Calculated properties

r2SCAN predicts that orthorhombic RbGd2CuSe4 (Cmcm, no. 63) has a formation energy from the elements of -1.74 eV atom⁻¹.